Computed values

Within r2SCAN+rVV10, the reaction Zn-O + H2O → Zn-OH + H-O of one molecule with one Zn-O bond in InGaZnO4 glass (at one 2.06 Å bond picked as typical, with the attacked Zn bonded to 5 O, and the leaving O to 1 Ga, 1 Zn and 2 In at angles of 95°, 104° and 125° to the bond, in the product) (remark: a learned potential made the glass; other bonds change too; the molecule falls apart with no barrier) is found to have a Zn–O distance for the scissile bond (attacked to departing atom) of 3.17 Å, a Zn–O distance (attacked atom to the molecule's O) of 1.95 Å, a distance between the attacking molecule's oxygen and the transferring hydrogen of 1.47 Å and a distance between the leaving O and the transferred H of 1.02 Å.
Within r2SCAN+rVV10, the reaction Zn-O + H2O → Zn-OH + H-O of one molecule with one Zn-O bond in amorphous Zn2SiO4 (at one 2.07 Å bond picked as typical, with the attacked Zn bonded to 5 O, and the leaving O to 1 Si and 3 Zn at angles of 96°, 117° and 121° to the bond, at the transition state) (remark: a learned potential made the glass; other bonds change too; a higher saddle may lie on the way) is found to have a Zn–O distance for the scissile bond (attacked to departing atom) of 2.71 Å, a Zn–O distance (attacked atom to the molecule's O) of 2.08 Å, a distance between the attacking molecule's oxygen and the transferring hydrogen of 1.22 Å and a distance between the leaving O and the transferred H of 1.15 Å.